Calculated properties

With r²SCAN, we obtain for Ca2Pd4GeP3 (P-4m2, No. 115) a quadrupole coupling size (Ge) of 59.2 MHz and a highest NQR line (Ge) of 9.86 MHz.